With RPBE, we obtain for a single Pd adatom on θ-TaN(0001), with a full layer of NH in the places of the next N (remark: the same calculation in r2SCAN+rVV10 missed its lab check on metal adatoms; an idealized termination) an adsorption energy from the free atom (negative if bound) of -0.343 eV.

Calculations on a Ga atom (bonded to 4 O; 3.26 Å from the defect) at interstitial H (charge +1; as a hydroxyl; nearest metals Ga at 2.5 Å, Zn at 2.6 Å, Ga at 3.2 Å, Zn at 3.3 Å and Ga at 3.3 Å) in amorphous Ga-Zn oxide (Ga:Zn = 2:1) with r2SCAN (remark: not checked against measurements; a learned potential made the glass; includes a lasting rearrangement of the glass; without the cell's charged background, about 0.2 eV higher per unit of positive charge; with the core hole its sign may differ) yield an initial-state Ga 1s binding-energy shift (relative to its element's mean in the defect-free film) of 0.33 eV and an initial-state Ga 1s binding-energy shift (relative to the same atom without the defect) of 0.02 eV.